Simulation summary

At the r²SCAN+rVV10 level, H2 on Si(100)-(2×1) with each dimer atom capped by a single Cl (molecular adsorption, coverage 0.85 nm⁻²) shows a shortest nonbonded distance from adsorbate H to surface Cl of 3.30 Å and a largest change in H-H bond length on adsorption of 0.002 Å.